Simulation summary

AM05 predicts that MoWO6 in P4mm (remark: doubtful: it includes the strain energy of another functional's geometry) has an excess enthalpy over a mechanical mixture of P4/nmm WO₃ and P4/nmm MoO₃ of 3.417 meV atom⁻¹.